DFT results

| Crystal | System | Functional | V/N_cation at the transition state [Å^3] | Calculated electronic band gap (at the transition state) [eV] |
|---|---|---|---|---|
| polar orthorhombic (Pca21) HfO2 with Al on 6.25% of the cation sites and Mo on 3.12% of the cation sites | zero external stress, one special quasi-random Hf29Al2MoO64 cell, domain-wall-free switching with interchange of the spacer and polar layers | r2SCAN+rVV10 | 34.57 | 2.43 |